DFT results

When Al2(CN2)3 [R-3c, no. 167] is calculated with HSE06+D3, the ΔEf is -0.46 eV/atom.